DFT results

| compound | symmetry | method | remark | net magnetic moment μ [μB/atom] |
|---|---|---|---|---|
| boric oxide | Pbcn, #60 | HSEsol | - | 0.00 |
| Ba3CaPd3Si20 | Pm-3n | DFT (r2SCAN) | - | 0.00 |
| B1 carborundum | - | DFT (r2SCAN) | - | 0.00 |
| Cu2HgSe2SnTe2 | C2, #5 | r2SCAN+rVV10 | - | 0.00 |
| Ta2O3F3 | Pmmm | DFT (r2SCAN) | the magnetic order is undecided | 0.03 |
| L12 Fe3Ga | - | DFT (r2SCAN) | - | 1.82 |
| AcBiO4 | Cmcm, #63 | hybrid DFT (HSE06) | - | 0.00 |
| YSbCl6 | R-3 | r2SCAN+rVV10 | - | 0.00 |
| Hf6N7Ta | R-3, #148 | DFT (r2SCAN) | - | 0.00 |
| B4C2MoNb2Ti | R3m, #160 | DFT (PBEsol) | - | 0.00 |
| BaNi4O8 | P-3m1 | r2SCAN+U | - | 0.00 |
| O7Sr9 | P-6m2, #187 | r2SCAN+rVV10 | - | 0.00 |